First-principles data

Crystal; Symmetry; Case; Method; Remark; Result
Ta3Be2GaC; Fd-3m; -; DFT-r2SCAN; -; ρ(300 K) for 8 nm × 8 nm wire from r2SCAN 183.5 μΩ cm
Mg3In2B2; R-3m; spin-orbit: if heavy; phonons alone in r²SCAN, at 300 K; -; "r2SCAN electron-phonon resistivity at 300 K, SOC-corrected where applicable 11.02 μΩ cm; electron λ_mfp (300 K, r2SCAN, any SOC correction applied) 11.7 nm"
YTaRhIrSb2; I212121; -; DFT-r2SCAN; -; net spin moment 0.00 μB per atom
BiZnAlSe4; P4/nnc; (111) surface; r²SCAN+rVV10; perhaps lowered by a distortion; surface energy σ 0.41 J/m^2